At the SCAN+rVV10 level, TiGe [Cmmm] (at the lattice parameters of TiSi) (remark: doubtful) shows a mean Fermi velocity of 4.368 10⁵ m/s.